First-principles data

## ordered CoIn0.2Al0.8 in P4/mmm
DFT (LDA) results
density of states within about 0.2 eV of the Fermi energy: 0.454 states/eV per atom